OFR2 predicts that Y3Sc5C2N2S4 (Cm) (remark: doubtful: it includes the strain energy of another functional's geometry) has an energy of mixing from Y4CNS2 and Sc4CNS2 in the P2/m structure of 32.84 meV/atom.